With r²SCAN+rVV10, we obtain for C$_{29}$H$_{20}$CoN$_{2}$O$_{3}$P (C2) an average N Bader charge of -1.40 e, an average H Bader charge of 0.07 e, an average Co Bader charge of 0.78 e, an average C Bader charge of 0.05 e, an average P Bader charge of 2.82 e and an average O Bader charge of -1.21 e.

Calculations on KCo$_{2}$As$_{2}$ (potassium cobalt arsenide) (I4/mmm) with r2SCAN yield an average K Bader charge of 0.78 e, an average Co Bader charge of 0.11 e and an average As Bader charge of -0.50 e.